{"formula": "Fe3B4", "sg": "Immm", "case": "(010) facet, 4.4 Å thick film", "xc": "DFT-HSE06", "net spin moment [Bohr magnetons per atom]": 0.93}
{"formula": "Zr3TaN4", "sg": "R-3m", "case": "neutral Va_{N} (next to 6 Zr), calculated in a cell of 32 atoms", "xc": "r²SCAN+SOC", "electronic DOS in a window of about ±0.4 eV centered on the Fermi energy [states/eV per atom]": 0.349}